{"compound": "HfSn3S5Se3", "space_group": "Pm", "method": "MACE-MPA-0+D3(BJ) (machine-learned potential)", "lowest Γ-point phonon frequency excluding acoustic modes (imaginary reported as negative) [1/cm]": 24.66}
{"compound": "Ti2SiSn", "space_group": "Pmmm, #47", "method": "PET-OMat-S (machine-learned potential)", "lowest Γ-point phonon frequency excluding acoustic modes (imaginary reported as negative) [1/cm]": 34.98}